Calculated properties

| Crystal | Symmetry | Method | Formation enthalpy [eV per atom] | experiment |
|---|---|---|---|---|
| MgRhIn4 | Pmma | r²SCAN | -0.29 | - |
| Li5BaYCdBi2Sb2 | P3m1 | r2SCANh | -0.86 | - |
| CaWN2 (calcium tungsten nitride) | P2_1/m | r²SCAN | -0.93 | - |
| Ca2Cu9Au | Imm2 | r²SCAN | -0.17 | - |
| Ca2AgN | Cmcm | r²SCAN | -0.71 | - |
| Ca3NdTbTe2Se3 | R3m | r2SCAN+rVV10 | -2.07 | - |
| Sc4HfN5 (scandium hafnium nitride) | I4/m | r²SCAN | -2.20 | - |
| ordered CuInTe0.5S1.5 | C2 | HSE | -0.56 | - |
| K2Zn3SnP4 | Cm | HSE | -0.42 | - |
| NaY3Se4 (sodium yttrium selenide) | I4/mmm | r²SCAN | -2.00 | - |
| CrFe2B12 (chromium iron boride) | Pnnm | r²SCAN | -0.15 | - |
| Ti4Ag9C3 (titanium silver carbide) | P2/m | GGA-PBEsol | -0.36 | - |
| bismuth telluride | Immm | HSE06+D3 | -0.14 | Bi2Te3 (R-3m): formation enthalpy = -0.1626 eV/atom (298 K, thermochemical measurement) |
| Ga3Mo4Se10S | P321 | r2SCAN+rVV10 | -0.74 | - |
| TiVC2 | Pmmn | r²SCAN | -0.76 | - |
| LiMnScTi3O8 | R3m | r²SCAN | -3.07 | - |
| In5O2 (indium oxide) | P-3m1 | r²SCAN | -0.84 | - |
| Na5CuSb2 | R-3m | r²SCAN | -0.45 | - |
| BiMgCdAlTe2 | P6_3mc | r2SCAN+rVV10 | -0.50 | - |
| HfTa3O6 (hafnium tantalum oxide) | R-3 | r²SCAN | -2.88 | - |
| intermetallic Ir2TiAl | I4/mmm | r²SCAN | -1.01 | - |
| Li3In2GaTe6 (lithium indium gallium telluride) | I-42d | r²SCAN | -0.77 | - |
| Bi2SnS4 (bismuth tin sulfide) | Pnma | r²SCAN | -0.42 | - |
| intermetallic NaAlSn5 | P1 | r2SCAN+rVV10 | -0.07 | - |
| SrBi2O4 (strontium bismuth oxide) | C2/m | HSE06+D3 | -1.75 | - |
| La3Ge6N11 | P4bm | r²SCAN | -0.70 | - |
| AgGeSbS3 | P2_1/c | r²SCAN | -0.23 | - |
| K2SnSi3O9·H2O | P212121 | r²SCAN | -2.42 | - |
| Ge2OF5 | C2 | r2SCAN+rVV10 | -2.19 | - |
| W8Se9S16 | P-3 | r2SCAN+rVV10 | -0.61 | - |
| Au4Be3 | I-43d | r²SCAN | 0.04 | - |
| MgV2SiO8 | I-42d | r2SCAN+U | -2.63 | - |